Computed values

MACE-MPA-0 (machine-learned potential) run on monoclinic ordered Si0.5Ge0.5 (Cm, No. 8), neutral silicon vacancy (site 2 of 6), 36-atom cell, Si-rich finished: formation energy = 1.97 eV
PBEsol run on trigonal ordered Ge0.5SiSn0.5C (P3m1, No. 156) finished: lattice constant a = 3.482 Å, lattice constant c = 17.57 Å